hydrogen-passivated silicon (001) 2×1 surface having SB steps with rebonded edge atoms, reaction SiHSiH3(g) + H* → SiH2(SiH3)* (insertion in a surface bond) at a surface Si atom that is rebonded to a step, cell cross-section 4.73 nm² parallel to the surface by r2SCAN+rVV10 (remark: a structure isn't fully relaxed) → ZPE(product) − ZPE(separated reactants) 0.11 eV
vitreous HfO₂, reaction Hf-O + HCl → Hf-Cl + H-O of one molecule with one Hf-O bond, at one representative 2.12 Å Hf–O bond, attacked Hf coordinated by 7 O, leaving O by 4 Hf at 97°, 103° and 104° to that bond by r2SCAN+rVV10 (remark: a learned potential made the glass; other bonds change too; the molecule falls apart with no barrier; the attacked bond doesn't fully break; includes a lasting rearrangement of the glass) → zero-point vibrational energy correction to the reaction energy (isolated molecule and bare glass as reactants) 0.16 eV
otherwise H-covered Si(001)-2×1, with its top three layers of Ge, reaction Cl* + H* → HCl(g) (recombinative desorption) at neighbouring atoms of two dimers in one row (Ge-Cl and Ge-H), cell cross-section 2.36 nm² parallel to the surface by r2SCAN+rVV10 → ZPE contribution to the reaction energy, taken to the separated products -0.06 eV